Calculated properties

| Formula | Space group | System | expt. | Functional | Remark | Result |
|---|---|---|---|---|---|---|
| Ce3Tl | No. 221 | +3% biaxial strain parallel to (001) | - | DFT-PBEsol | - | average DOS within approximately ±0.2 eV of the Fermi level 3.368 states/eV per atom; mean carrier speed at the Fermi energy 1.152 10⁵ m/s; spin polarization near the Fermi level 42.10 %; maximum site-projected spin moment 0.703 μ_B; E_strained − E_unstrained 8.123 meV per atom; avg. in-plane stress (+ = tension) 1.892 GPa |
| SnWS2Te2 | P3m1 | - | - | r2SCAN+rVV10 | - | average DOS within approximately ±0.2 eV of the Fermi level 0.525 states/eV per atom |
| ordered Hf0.5Ti0.5N | No. 123 | +3% biaxial strain parallel to (001) | - | vdW-DF-cx | - | average DOS within approximately ±0.2 eV of the Fermi level 0.427 states/eV per atom; mean carrier speed at the Fermi energy 7.128 10⁵ m/s; avg. in-plane stress (+ = tension) 16.56 GPa |
| CoCuIn | No. 156 | +0.5% biaxial strain parallel to (0001) | - | DFT-PBE | - | average DOS within approximately ±0.2 eV of the Fermi level 0.747 states/eV per atom |
| CuHfF6 | No. 2 | - | - | WC | - | average DOS within approximately ±0.2 eV of the Fermi level 0.792 states/eV per atom |
| cubic Laves phase LaAl2 | Fd-3m | - | C11 144 GPa | DFT-r2SCAN | - | average DOS within approximately ±0.2 eV of the Fermi level 0.582 states/eV per atom; Voigt–Reuss–Hill shear modulus 49.25 GPa; isotropic Young's modulus in the Voigt–Reuss–Hill (VRH) scheme 119.8 GPa; C11 147.3 GPa; C12 32.15 GPa; C44 44.37 GPa |
| InSb | No. 225 | lattice parameters set to InAs values | - | DFT (LDA) | - | average DOS within approximately ±0.2 eV of the Fermi level 0.476 states/eV per atom; mean carrier speed at the Fermi energy 11.62 10⁵ m/s |
| IrAgCdSn | No. 4 | +1.6% biaxial strain parallel to (100) | - | revPBE | - | average DOS within approximately ±0.2 eV of the Fermi level 0.235 states/eV per atom |
| Na2BaNCl | No. 123 | - | - | DFT-PBEsol | - | average DOS within approximately ±0.2 eV of the Fermi level 0.289 states/eV per atom; Voigt–Reuss–Hill shear modulus 20.78 GPa; isotropic Young's modulus in the Voigt–Reuss–Hill (VRH) scheme 51.01 GPa; C11 65.95 GPa; C12 15.30 GPa; C13 11.52 GPa |
| CoCu | No. 187 | - | - | DFT-PBEsol | - | average DOS within approximately ±0.2 eV of the Fermi level 1.060 states/eV per atom; mean carrier speed at the Fermi energy 3.089 10⁵ m/s; spin polarization near the Fermi level -67.56 %; Voigt–Reuss–Hill shear modulus 72.80 GPa; isotropic Young's modulus in the Voigt–Reuss–Hill (VRH) scheme 193.8 GPa; C11 320.7 GPa |
| Ga2NI | P-6m2 | - | - | PBE+rVV10L | - | average DOS within approximately ±0.2 eV of the Fermi level 0.164 states/eV per atom |
| CaCuOSe | No. 47 | - | - | SCAN | doubtful | average DOS within approximately ±0.2 eV of the Fermi level 0.227 states/eV per atom |
| NbReS3Te | No. 156 | - | - | vdW-DF-cx | - | average DOS within approximately ±0.2 eV of the Fermi level 0.612 states/eV per atom |
| W2MoGeSi5 | Cm | +1% biaxial strain in the (100) plane | - | r2SCAN+rVV10 | - | average DOS within approximately ±0.2 eV of the Fermi level 0.078 states/eV per atom |
| Sc2In | No. 194 | +0.5% biaxial strain parallel to (11-20) | - | DFT-PBE | - | average DOS within approximately ±0.2 eV of the Fermi level 1.361 states/eV per atom; E_strained − E_unstrained 0.542 meV per atom; avg. in-plane stress (+ = tension) 0.588 GPa |
| GaSb | - | 2D form | - | DFT-PBE | doubtful | average DOS within approximately ±0.2 eV of the Fermi level 0.194 states/eV per atom |